Relaxed structures from a DFT study of the Si vacancy on Si-terminated C11b WSi2(101)

They can include metastable forms and reference structures, such as a clean host or a free molecule. Learned potentials proposed many of the starting structures, and made any amorphous part.

A slab (Si55W24), relaxed in r2SCAN with the first 32 atoms held:
79
Lattice="6.4228 -8.4386 0 6.4228 8.4386 0 0 0 24" pbc="T T F"
Si 3.211 -2.356 6.5
Si 6.423 -2.356 6.5
Si 9.634 -2.356 6.5
Si 1.606 1.864 6.5
Si 4.817 1.864 6.5
Si 8.028 1.864 6.5
Si 11.24 1.864 6.5
Si 6.423 6.083 6.5
Si 6.423 -8.411 7.481
Si 4.817 -4.191 7.481
Si 8.028 -4.191 7.481
Si 3.211 0.028 7.481
Si 6.423 0.028 7.481
Si 9.634 0.028 7.481
Si 4.817 4.247 7.481
Si 8.028 4.247 7.481
W 6.423 -5.994 8.475
W 1.606 -1.775 8.475
W 4.817 -1.775 8.475
W 8.028 -1.775 8.475
W 11.24 -1.775 8.475
W 3.211 2.444 8.475
W 6.423 2.444 8.475
W 9.634 2.444 8.475
Si 3.211 -3.578 9.47
Si 6.423 -3.578 9.47
Si 9.634 -3.578 9.47
Si 1.606 0.641 9.47
Si 4.817 0.641 9.47
Si 8.028 0.641 9.47
Si 11.24 0.641 9.47
Si 6.423 4.861 9.47
Si 4.82 -5.389 10.438
Si 8.032 -5.386 10.449
Si 3.211 -1.171 10.439
Si 6.425 -1.166 10.441
Si 9.634 -1.168 10.444
Si 8.025 3.05 10.438
Si 4.813 3.052 10.449
Si 6.42 7.272 10.441
W 6.425 -7.2 11.44
W 4.821 -2.983 11.43
W 8.03 -2.979 11.432
W 3.211 1.241 11.435
W 6.42 1.238 11.44
W 9.634 1.235 11.429
W 4.815 5.459 11.432
W 8.025 5.455 11.43
Si 6.425 -4.789 12.449
Si 1.604 -0.561 12.44
Si 4.818 -0.561 12.44
Si 6.42 3.65 12.449
Si 9.634 3.65 12.425
Si 8.021 -0.562 12.451
Si 11.247 -0.562 12.451
Si 3.211 3.642 12.491
Si 3.211 -2.361 13.447
Si 9.634 -2.36 13.441
Si 6.425 -2.372 13.458
Si 8.022 1.841 13.455
Si 11.246 1.841 13.455
Si 1.656 1.87 13.507
Si 4.767 1.87 13.507
Si 6.42 6.067 13.458
W 4.797 -4.148 14.334
W 8.008 -4.115 14.311
W 3.211 0 14.308
W 9.634 0.076 14.348
W 4.837 4.324 14.311
W 8.049 4.291 14.334
W 6.439 -8.365 14.352
W 6.406 0.074 14.352
Si 6.392 -5.904 15.261
Si 1.587 -1.722 15.285
Si 4.835 -1.722 15.285
Si 8.046 -1.71 15.284
Si 11.222 -1.71 15.284
Si 6.453 2.535 15.261
Si 9.634 2.527 15.286
